Simulation summary

1. Mo2Co (Fm-3m), at 2.5 GPa: PBEsol (remark: not the ground state) density of states within about 0.2 eV of the Fermi energy 1.347 states/eV per atom, mean magnitude of the group velocity on the Fermi surface 3.264 10⁵ m/s
2. Fe4Pt3Pd (Cmmm): PBE calculated band-gap energy 0.00 eV
3. GaO6SbSr2 (#123), keeping the Ba2GaSbO6 lattice: r²SCAN incompressibility 114 GPa
4. Al3GaAs4 (P-43m), +3% biaxial strain in the (111) plane: GFN1-xTB (tight binding) mean atomic volume 23.1 Å³ per atom
5. MoCo2B4 (Immm), -1.5% biaxial strain in the (010) plane: PET-MAD-S 1.6 (machine-learned potential) strain energy E_s 7.109 meV atom⁻¹, average in-plane normal stress (+ tensile, − compressive) -9.508 GPa
6. MoO6W (#129): PBEsol mean atomic volume 13.9 Å³ per atom
7. Pd5B (I4/mmm), -1.2% uniaxial strain along [110]: PBE unit-cell edge length a 3.092 Å, unit cell dimension c 17.86 Å, volumetric mass density 10.56 g cm⁻³, mean nearest-neighbour (NN) spacing 2.262 Å, shortest B nearest-neighbour distance 1.983 Å, maximum first-shell B–neighbour separation r_max 2.198 Å
8. TiMnGa2 (Cmmm): PET-OMat-S (machine-learned potential) mean atomic volume 14.9 Å³ per atom